Computed values

crystal  symmetry  system  method  remark  result
Ta7WC4  Pm, #6  substitutional Mo impurity at the Ta site (site 5 of 7), 1 in 14  r2SCAN  -  DOS near EF (about ±0.4 eV) 0.335 states/eV per atom
ZrTi2Sn2S10  -  Bi substituting for S (next to 3 Ti) in a sheet, 1 in 30  LDA  doubtful  electron work function 5.61 eV
α-KB3H8  -  substitutional Ga impurity at the B site (4-fold site), 1 in 12  rMS-RPBEl  doubtful: it includes the strain energy of another functional's geometry  substitutional energy 0.94 eV
beta′-Mg9Si5  -  substitutional Cu impurity at the Mg site (11-fold site), 1 in 18  PET-MAD-S 1.6 (machine-learned potential)  -  substitutional energy 0.90 eV